Computed values

Mg3Nb2O8 (C2/m) (-3% uniaxial strain along [001]) was studied in LDA, where its theoretical band gap equals 3.9 eV.
Sn₄CuNi (P4/mmm) (+2.4% shear, axes [110] and [001]) was studied in HSE06, where its theoretical band gap equals 0.0 eV.
Within r2SCAN, Zn₄YCd (P6/mmm) is found to have a density of 7.028 g/cm³, a mean distance to the nearest neighbour of 2.672 Å, a lattice constant a of 4.328 Å, a lattice constant c of 6.742 Å and a mean distance from the Cd site to its 14 nearest neighbours of 2.984 Å.
Within r2SCAN, PtRu₂Ta (I4̄m2) is found to have a density of states within about 0.2 eV of the Fermi level of 0.601 states/eV per atom, a mean Fermi velocity of 4.232 10⁵ m/s, a Drude plasma energy (mean over directions) of 4.670 eV, a Drude plasma energy (in the basal plane) of 4.814 eV, a Drude plasma energy (along c) of 4.369 eV and a resistivity times mean free path, ρλ (mean over directions) of 11.43 10⁻¹⁶ Ω m².
Ta₂AlLuO₈ (P2/m) was studied in MACE-MPA-0 (machine-learned potential), where its lowest optical phonon at the zone centre (negative if imaginary) equals 47.49 cm⁻¹.
Within HSE06, Zn₃AuPd₂ (P4/mmm) is found to have a bulk modulus of 136 GPa.
InPS₃ (Immm) was studied in SevenNet-l3i5 (machine-learned potential), where its formation energy equals -0.3 eV/atom.
MgHgGe2As4 (I-4) (+2.4% uniaxial strain along [001]) was studied in BEEF-vdW, where its lowest optical phonon at the zone centre (negative if imaginary) equals 36.66 cm⁻¹.
ZrSn2Se6 (P-3m1) was studied in rev-vdW-DF2, where its formation energy equals -0.7 eV/atom.
Zn₃Mg₄O₇ (I4/mmm) was studied in PBEsol, where its static dielectric constant equals 15.
Within CHGNet 0.3.0 (machine-learned potential), Ag₂Cs₃Cl₂Br₃ (I4/mmm) (+2% axial strain along [110] at fixed cross-section) is found to have an energy relative to the unstrained cell of 1.176 meV/atom and a uniaxial stress, positive in tension of 0.466 GPa.
Within MN15-L, Au₂Y₃Ge (P4/mmm) is found to have a density of states within about 0.2 eV of the Fermi level of 0.801 states/eV per atom.
Sn₂GaCuBa (I4mm) was studied in HSE06, where its volume equals 25 Å³/atom.
Within r2SCAN, ScFe₂CrN (P4/mmm) (same cell size and shape as MoFe₂ScN) is found to have a density of states within about 0.4 eV of the Fermi level of 0.621 states/eV per atom, a spin polarisation near the Fermi level of -11.12 %, a highest zone-centre vibration of the computed cell of 518.3 cm⁻¹ and a largest spin moment on one atom of 2.492 μB.
BiCaS₂Br (C2/m) was studied in MS-B86bl, where its volume equals 29 Å³/atom.
PbSi₄C (Imm2) (-3.6% axial strain along [010] at fixed cross-section) was studied in r2SCAN, where its lowest optical phonon at the zone centre (negative if imaginary) equals 67.07 cm⁻¹.